Compound	Symmetry	Case	lab value	Theory	Remark	Result
AlBAsSb	R3m, rhombohedral	under 8 GPa pressure	-	GGA-PBEsol	-	N(E) within ~0.2 eV of E_F 0.301 states/eV per atom; mean Fermi velocity ⟨v_F⟩ 9.671 10⁵ m/s
Cd3Zn3S2Te4	P3m1, trigonal	-	-	PET-OMAD-S (machine-learned potential)	without LO-TO splitting	highest phonon wavenumber at q = 0 (without LO–TO splitting) 301 1/cm
Sr2HfO4	Pbam, orthorhombic	-1.5% (001) biaxial strain	-	PET-OMat-S (machine-learned potential)	-	lowest zone-center optical phonon frequency (negative if imaginary) 51.19 1/cm
PtRh2Zn	Cmmm, orthorhombic	-	-	r²SCAN	-	N(E) within ~0.2 eV of E_F 0.858 states/eV per atom; mean Fermi velocity ⟨v_F⟩ 4.638 10⁵ m/s
Zr2Ni2GeSi	P4mm, tetragonal	-	-	r2SCAN-L	-	cell volume per atom 15.5 Å^3/atom
Na2AuAs	Cmcm, orthorhombic	-	-	WC	doubtful: it includes the strain energy of another functional's geometry	E_form -0.45 eV per atom
Al5AsSb4	R3m	-	-	GGA-PBEsol	-	cell volume per atom 28.0 Å^3/atom
MgCdGe4	P2/m, monoclinic	-	-	LDA	-	cell volume per atom 21.0 Å^3/atom
MgBeGe2P4	I-4, tetragonal	-2.4% (001) biaxial strain	-	GGA-PBEsol	-	cell volume per atom 19.0 Å^3/atom
MoSi2-type Au2Al	I4/mmm	-	-	LDA	-	lowest zone-center optical phonon frequency (negative if imaginary) 103.4 1/cm
strontium carbide-I	-	under biaxial strain of -4.5% in the (001) plane, other dimensions fixed	-	PBEsol+D3(BJ)	-	computed bandgap energy 0.80 eV
Ru3RhSn8	P422, tetragonal	-1% (100) biaxial strain	-	HSEsol+SOC	-	computed bandgap energy 0.00 eV
RbFeSe2	C2/c, monoclinic	-	-	HSE	-	cell volume per atom 31.7 Å^3/atom
Cs2SnBr4I2	I4/mmm, tetragonal	-	-	GGA-PBEsol	-	cell volume per atom 37.9 Å^3/atom
InAlS2	Cm	-	-	rVV10	-	harmonic mean of the directional hole effective masses 0.428 m0; shear modulus (VRH average) 14.16 GPa; E_VRH 35.84 GPa; polycrystalline Poisson's ratio ν (Hill average) 0.265; polycrystalline P-wave velocity 3.608 km/s
Ta3TiVN5	P3m1, trigonal	-	-	HISS	-	cell volume per atom 9.9 Å^3/atom
Mo4TeSSe6	Cm, monoclinic	-	-	GFN1-xTB (tight binding)	doubtful: it relaxed to a cell whose proportions differ from the given one's by over 8%	harmonic mean of the directional hole effective masses 1.325 m0; shear modulus (VRH average) 26.74 GPa; E_VRH 67.90 GPa; maximum zone-centre vibrational frequency of the computational cell 333.7 1/cm; polycrystalline Poisson's ratio ν (Hill average) 0.269
HfZrPtSe6	P3m1	-	-	r2SCAN+rVV10	-	lowest zone-center optical phonon frequency (negative if imaginary) 19.88 1/cm
AgGaSe2	P-4m2	-	AgGaSe2 (I-42d): thermal conductivity 1.1 W/(m K) (single crystal, in the basal plane), thermal conductivity 1 W/(m K) (single crystal, along c); AgGaSe2 (chalcopyrite, I-42d): thermal conductivity 0.011 W/(cm K) (single crystal)	GGA-PBEsol	-	lowest zone-center optical phonon frequency (negative if imaginary) 37.96 1/cm; κ_l,avg (300 K) 1.740 W/(m·K); phonon thermal conductivity perpendicular to the c-axis at 300 K 1.918 W/(m·K); lattice thermal conductivity κ_L along c at 300 K 1.385 W/(m·K); average lattice thermal conductivity of the isotopically pure crystal at 300 K 1.748 W/(m·K)
TiIrCu2	P4/nmm	-	-	LDA	-	cell volume per atom 12.8 Å^3/atom
thallium cobalt trichloride	P63/mmc, hexagonal	-2.4% (10-10) biaxial strain	-	GGA-PBEsol	-	lowest zone-center optical phonon frequency (negative if imaginary) -148.7 1/cm
Nb3WCN2	Imm2, orthorhombic	-	-	MS-B86bl	-	computed bandgap energy 0.00 eV
Y2BiO2	I4/mmm	+2.4% biaxial strain in the (100) plane, other dimensions held	-	HSE	-	N(E) within ~0.2 eV of E_F 0.101 states/eV per atom; mean biaxial stress (tension positive) 3.522 GPa
AgGaGeSe4	I-4, tetragonal	-	-	LDA	-	E_form -0.34 eV per atom
ScGaAl2N4	R3m, rhombohedral	-	-	GGA-PBEsol	without LO-TO splitting	highest phonon wavenumber at q = 0 (without LO–TO splitting) 781 1/cm
Hg6S3Se2Te	P-4m2, tetragonal	-	-	r²SCAN	-	E_form -0.22 eV per atom
MgAuCuSn	F-43m, cubic	lattice parameters set to MgNiCuSn values	-	HSE	-	computed bandgap energy 0.00 eV
LaLu2In3	P4/mmm, tetragonal	-	-	HSE	-	B_0 58 GPa
NaMgBiO4	I-4, tetragonal	under 20 GPa pressure	-	GGA-PBEsol	-	cell volume per atom 11.1 Å^3/atom
WPtCu	P4/nmm, tetragonal	+1% (110) biaxial strain	-	GGA-PBEsol	-	N(E) within ~0.2 eV of E_F 0.451 states/eV per atom; strain energy per atom 2.278 meV per atom; mean biaxial stress (tension positive) 2.536 GPa
InGa2AlSb4	Amm2	-3% biaxial strain in the (100) plane, other dimensions held	-	MACE-MPA-0 (machine-learned potential)	without LO-TO splitting	highest phonon wavenumber at q = 0 (without LO–TO splitting) 308 1/cm
C49 zirconium disilicide	-	-	-	MACE-MPA-0 (machine-learned potential)	without LO-TO splitting	highest phonon wavenumber at q = 0 (without LO–TO splitting) 411 1/cm